Q: What does scalar-relativistic LDA give for an isolated Ti⁰–Zn⁰ atom pair (head-on approach along the lowest potential curve found, at the stated c.m. energy) (remark: not checked against measurements)?
A: The minimum interatomic separation R_min in a collision at 1000 eV is 0.520 Å and the minimum interatomic separation R_min in a collision at 3000 eV is 0.3586 Å.

Task: estimate the r²SCAN result for a freestanding 1.29 nm (100) film of nickel monoaluminide (No. 221) (9 atomic layers thick, Al-terminated top and bottom, top side covered with 6.1 ordered O adatoms per nm²).
Answer: Fermi-level DOS normalized per conductor atom 0.419 states/(eV atom)